Computed values

r2SCAN run on KBaPd6 (P-6m2) finished: density = 8.51 g/cm³, energy above competing phases = 41 meV/atom, cohesive energy = 3.70 eV/atom, states at Fermi level = 0.93 per eV per atom